Calculated properties

Within r2SCAN+rVV10, RbSn₄S₈ (C2/m) (absolute temperature 600 K) is found to have a frequency below which heat is carried in 100 nm grains (50%) of 60 cm-1 and a frequency below which heat is carried in 100 nm grains (90%) of 148 cm-1.
CaZn₂TeO₆ (R3) (absolute temperature 300 K) was studied in r²SCAN, where its frequency below which heat is carried in 100 nm grains (50%) equals 65 cm-1 and its frequency below which heat is carried in 100 nm grains (90%) equals 264 cm-1.
SrMnSn (P4/nmm) (at 600 K) was studied in r²SCAN, where its frequency below which heat is carried in 100 nm grains (50%) equals 56 cm-1 and its frequency below which heat is carried in 100 nm grains (90%) equals 114 cm-1.
SrGaPO (P6₃mc) (absolute temperature 300 K) was studied in r²SCAN, where its frequency below which heat is carried in 100 nm grains (50%) equals 96 cm-1 and its frequency below which heat is carried in 100 nm grains (90%) equals 172 cm-1.
Within r2SCAN+U, CrWF6 (R-3) (at 300 K) is found to have a frequency below which heat is carried in 100 nm grains (50%) of 64 cm-1 and a frequency below which heat is carried in 100 nm grains (90%) of 162 cm-1.
Within r2SCAN+rVV10, Cd₃BeTe₄ (P4̄3m) (absolute temperature 300 K) is found to have a frequency below which heat is carried in 100 nm grains (50%) of 38 cm-1 and a frequency below which heat is carried in 100 nm grains (90%) of 87 cm-1.
Within r2SCAN+U, Ba₅Nd₈Mn₄O₂₁ (I4/m) (absolute temperature 300 K) is found to have a frequency below which heat is carried in 100 nm grains (50%) of 75 cm-1 and a frequency below which heat is carried in 100 nm grains (90%) of 342 cm-1.
Tl₃AsS₄ (Pnma) (absolute temperature 300 K) was studied in r2SCAN+rVV10, where its frequency below which heat is carried in 100 nm grains (50%) equals 18 cm-1 and its frequency below which heat is carried in 100 nm grains (90%) equals 86 cm-1.
Within r²SCAN, In₂(HPO₃)₃ (indium phosphite) (P6₃/m) (absolute temperature 300 K) is found to have a frequency below which heat is carried in 100 nm grains (50%) of 41 cm-1 and a frequency below which heat is carried in 100 nm grains (90%) of 97 cm-1.
Within r2SCAN+U, gamma-MnO(OH) (P21/c) (at 300 K) is found to have a frequency below which heat is carried in 100 nm grains (50%) of 132 cm-1 and a frequency below which heat is carried in 100 nm grains (90%) of 281 cm-1.
Within r²SCAN, Sc₂Se₃ (scandium(III) selenide) (Immm) (absolute temperature 300 K) is found to have a frequency below which heat is carried in 100 nm grains (50%) of 86 cm-1 and a frequency below which heat is carried in 100 nm grains (90%) of 176 cm-1.
Within r²SCAN, BaAlGeH (P3m1) (absolute temperature 600 K) is found to have a frequency below which heat is carried in 100 nm grains (50%) of 70 cm-1 and a frequency below which heat is carried in 100 nm grains (90%) of 135 cm-1.
Within r²SCAN, LaHO (lanthanum oxyhydride) (P4/nmm) (absolute temperature 600 K) is found to have a frequency below which heat is carried in 100 nm grains (50%) of 67 cm-1 and a frequency below which heat is carried in 100 nm grains (90%) of 136 cm-1.
Within r2SCAN+rVV10, AlIrBr₆ (C2) (absolute temperature 600 K) is found to have a frequency below which heat is carried in 100 nm grains (50%) of 42 cm-1 and a frequency below which heat is carried in 100 nm grains (90%) of 99 cm-1.
InCrSbO₆ (P4₂nm) (absolute temperature 600 K) was studied in r2SCAN+U, where its frequency below which heat is carried in 100 nm grains (50%) equals 97 cm-1 and its frequency below which heat is carried in 100 nm grains (90%) equals 225 cm-1.
CuAuIn₂S₄ (Fmm2) (absolute temperature 300 K) was studied in r²SCAN, where its frequency below which heat is carried in 100 nm grains (50%) equals 41 cm-1 and its frequency below which heat is carried in 100 nm grains (90%) equals 83 cm-1.
SrYScTe₄ (P2/m) (absolute temperature 300 K) was studied in r2SCAN+rVV10, where its frequency below which heat is carried in 100 nm grains (50%) equals 54 cm-1 and its frequency below which heat is carried in 100 nm grains (90%) equals 115 cm-1.
Within r2SCAN+rVV10, Cs2Y2PaSe6 (C2/m) (at 600 K) is found to have a frequency below which heat is carried in 100 nm grains (50%) of 39 cm-1 and a frequency below which heat is carried in 100 nm grains (90%) of 158 cm-1.
Mo3Te4 (R-3) (at 600 K) was studied in r²SCAN, where its frequency below which heat is carried in 100 nm grains (50%) equals 29 cm-1 and its frequency below which heat is carried in 100 nm grains (90%) equals 54 cm-1.
Within r²SCAN, Sm3TaO7 (C2221) (at 300 K) is found to have a frequency below which heat is carried in 100 nm grains (50%) of 62 cm-1 and a frequency below which heat is carried in 100 nm grains (90%) of 204 cm-1.
Within r2SCAN+rVV10, kesterite AgCuZnSnSe₄ (absolute temperature 300 K) is found to have a frequency below which heat is carried in 100 nm grains (50%) of 33 cm-1 and a frequency below which heat is carried in 100 nm grains (90%) of 89 cm-1.
Within r²SCAN, LaYV₂O₈ (I4̄m2) (absolute temperature 300 K) is found to have a frequency below which heat is carried in 100 nm grains (50%) of 71 cm-1 and a frequency below which heat is carried in 100 nm grains (90%) of 190 cm-1.
defect chalcopyrite mercury gallium telluride (absolute temperature 600 K) was studied in r2SCAN+rVV10, where its frequency below which heat is carried in 100 nm grains (50%) equals 26 cm-1 and its frequency below which heat is carried in 100 nm grains (90%) equals 65 cm-1.
Within r²SCAN, Sr₂GaGeN (P2₁/m) (absolute temperature 300 K) is found to have a frequency below which heat is carried in 100 nm grains (50%) of 66 cm-1 and a frequency below which heat is carried in 100 nm grains (90%) of 120 cm-1.
NdScO₃ (neodymium scandate) (Pnma) (absolute temperature 600 K) was studied in r²SCAN, where its frequency below which heat is carried in 100 nm grains (50%) equals 69 cm-1 and its frequency below which heat is carried in 100 nm grains (90%) equals 300 cm-1.
Within r²SCAN, Zn₂Sc₂O₅ (R3m) (absolute temperature 300 K) is found to have a frequency below which heat is carried in 100 nm grains (50%) of 110 cm-1 and a frequency below which heat is carried in 100 nm grains (90%) of 255 cm-1.
RbDyZnTe₃ (Cmcm) (absolute temperature 300 K) was studied in r2SCAN+rVV10, where its frequency below which heat is carried in 100 nm grains (50%) equals 36 cm-1 and its frequency below which heat is carried in 100 nm grains (90%) equals 88 cm-1.
Ca₂CuRh₃O₈ (Cm) (absolute temperature 600 K) was studied in r²SCAN, where its frequency below which heat is carried in 100 nm grains (50%) equals 73 cm-1 and its frequency below which heat is carried in 100 nm grains (90%) equals 217 cm-1.
Within r²SCAN, Zn3TeS2 (Cc) (at 300 K) is found to have a frequency below which heat is carried in 100 nm grains (50%) of 52 cm-1 and a frequency below which heat is carried in 100 nm grains (90%) of 122 cm-1.
Sr₂NiSbO₆ (I4/m) (absolute temperature 600 K) was studied in r2SCAN+U, where its frequency below which heat is carried in 100 nm grains (50%) equals 85 cm-1 and its frequency below which heat is carried in 100 nm grains (90%) equals 332 cm-1.
Within r²SCAN, Ga4Al2O9 (P-3c1) (at 600 K) is found to have a frequency below which heat is carried in 100 nm grains (50%) of 98 cm-1 and a frequency below which heat is carried in 100 nm grains (90%) of 250 cm-1.
α-Gd₂NCl₃ (absolute temperature 300 K) was studied in r²SCAN, where its frequency below which heat is carried in 100 nm grains (50%) equals 65 cm-1 and its frequency below which heat is carried in 100 nm grains (90%) equals 443 cm-1.